Compound & System & Theory & Remark & ⁶⁹Ga isotropic hyperfine coupling [MHz] & ⁶⁹Ga anisotropic hyperfine parameter b (A∥ = a + 2b) [MHz] \\
\hline
GaN & Os_Ga center, charge +3, spin 1, about C3v symmetry, nucleus: Ga with 4 N at 1.92 to 2.08 Å, 3.29 Å from the atom with the most spin, mean of 3 alike & r2SCAN on HSE06 geometries & the isotropic part lacks core polarization; in a test radical the isotropic part was over 25% off the all-electron value & 9.67 & 3.85 \\